formula & space group & theory & net magnetic moment [μB/atom] \\
\hline
Mn$_3$Sn & P6$_3$/mmc, no. 194 & LDA & 1.0 \\